According to RPA@PBEsol, VPdPt2 (P4/mmm, #123) (remark: doubtful: it includes the strain energy of another functional's geometry) has an E_mix (ref. VPt3 and VPd3, both Pm-3m) of -10.46 meV/atom.